r²SCAN gives RbNaCdTe2 (Cccm) an average volume per atom of 36.3 Å³ per atom.

evGW@r²SCAN predicts that ordered Hg0.4Zn0.6Se (Cm) has a calculated largest Eg near the Fermi energy of 0.880 eV and a calculated HOMO-LUMO energy gap ΔEHL of 0.880 eV.